Task: estimate the r²SCAN+rVV10 result for the etch step (*O)2SiF2 + H2O(g) + H2O(g) → (*O)SiF2(OH) + *OH + H2O(g) (H2O breaking the Si-O back bond, with a second H2O as the proton's relay; once the site has reacted with 1 HF) on α-cristobalite SiO2(101) with 4.9 single silanols per nm² (1.63 nm² cell) (remark: not checked against measurements).
Answer: ΔE_ads of the co-adsorbed reactant pair (negative if favorable) -1.44 eV, ΔE_rxn with reactants and products at infinite separation -0.26 eV, ΔE on going from isolated reactants to isolated products at the preferred site among those tested -0.33 eV, ΔE (separated reactants → adsorbed products) -0.88 eV and E_des of the gaseous product 0.62 eV